{"compound": "amorphous InGaZnO4 of low density (5.24 g/cm³)", "system": "O atom (neighbours Zn at 1.83 Å (which has 3 O), Zn at 1.86 Å (4 O), Zn at 1.91 Å (4 O); 2.89 Å from the defect) at an O vacancy (charge +2; the missing O was bonded to 1 In, 1 Ga and 1 Zn; nearest metals Zn at 2.2 Å, Ga at 3.0 Å, Zn at 3.4 Å, In at 3.4 Å and Zn at 3.4 Å)", "method": "HSE06 on r2SCAN geometries", "remark": "such values missed their lab check; a learned potential made the glass; the structure isn't a minimum in HSE06; includes a lasting rearrangement of the glass", "¹⁷O quadrupolar coupling constant C_Q [MHz]": 4.61, "quadrupole asymmetry parameter η": 0.31}
{"compound": "Ga2O3 in the amorphous phase", "system": "O atom (bonded to 3 Ga; 2.95 Å from the defect) at an O vacancy holding two H (charge +2; as one H on metal and a hydroxyl; the missing O was bonded to 3 Ga; nearest metals Ga at 1.8 Å, Ga at 1.8 Å, Ga at 2.6 Å, Ga at 3.1 Å and Ga at 3.5 Å)", "method": "HSE06 on r2SCAN geometries", "remark": "such values missed their lab check; a learned potential made the glass", "¹⁷O quadrupolar coupling constant C_Q [MHz]": 5.15}
{"compound": "amorphous oxide with a metal composition of In:Ga:Zn = 1:2:1", "system": "O atom (bonded to 2 Ga and 1 Zn; 3.47 Å from the defect) at an O vacancy holding one H (charge +1; as H on metal; the missing O was bonded to 3 Ga; nearest metals Ga at 1.7 Å, Ga at 2.7 Å, Zn at 3.2 Å, Ga at 3.3 Å and Zn at 3.5 Å)", "method": "LAK on r2SCAN geometries", "remark": "such values missed their lab check; a learned potential made the glass", "¹⁷O quadrupolar coupling constant C_Q [MHz]": 4.75}
{"compound": "amorphous In-Ga-Zn oxide (In:Ga:Zn = 1:3:6)", "system": "O atom (bonded to 2 Ga and 2 Zn at 1.85 to 2.13 Å), defect-free, quenched sample 1", "method": "r2SCAN with semicore states", "remark": "such values missed their lab check; a learned potential made the glass", "¹⁷O quadrupolar coupling constant C_Q [MHz]": -3.64}
{"compound": "amorphous oxide with a metal composition of In:Ga:Zn = 3:1:2", "system": "O atom (bonded to 3 In and 1 Ga at 2.02 to 2.22 Å), quenched sample no. 3, free of defects", "method": "HSE06 on r2SCAN geometries", "remark": "such values missed their lab check; a learned potential made the glass", "¹⁷O quadrupolar coupling constant C_Q [MHz]": -1.67}